DFT results

Calculations on 1/2[1-10](111) slip in SiC in F-43m, No. 216 (in the shuffle set, under 2% compressive biaxial strain in the plane) with HSE06 on r2SCAN geometries (remark: not checked against measurements) yield a unstable stacking fault energy (also relaxed sideways) of 3705 mJ/m².